Task: estimate the r2SCAN result for SrLaZnTaO6 in F-43m.
Answer: formation energy -3.0 eV per atom

Task: estimate the r2SCAN result for Pt4Y3Si4 in Immm.
Answer: formation energy -1.2 eV per atom

Q: What does r2SCANh give for PbThO5Te in Cm?
A: The computed least direct gap is 4.20 eV and the density is 8.01 g/cm³.

Q: What does r2SCAN give for BaCs3AsI2 in P-6m2?
A: The density is 3.89 g/cm³, the energy above competing phases is 99 meV/atom and the cohesive energy is 2.70 eV/atom.

Q: What does PBE give for W2CaB2 in I4/mmm?
A: The net magnetic moment is 0.0 μB per atom.

Task: estimate the r2SCAN result for CuRbF4 in P4/nmm.
Answer: density 4.31 g/cm³, energy above competing phases -19 meV/atom and cohesive energy 3.56 eV/atom

In the lab, AgI (phase not stated) shows a cohesive energy of 2.3 eV per atom. In the lab, AgI (α (hexagonal), P63mc) shows a density of 5.683 g/cm³ (303 K).
Task: estimate the r2SCAN+rVV10 result for AgI in P6_3cm.
Answer: density 5.95 g/cm³ and cohesive energy 2.55 eV/atom

Q: What does r2SCAN+rVV10 give for WDyO4Cl in C2/m (remark: 4f moments left out)?
A: The net magnetic moment is 0.0 μB per atom.